Calculations on Ga<sub>2</sub>NSb in Pmc2<sub>1</sub> (under 2 GPa) with HSE06 yield a volume of 18.3 Å³ per atom.
Calculations on In7PAs6 in R3m (at 2 GPa) with HISS+SOC yield a volume of 26.7 Å³ per atom.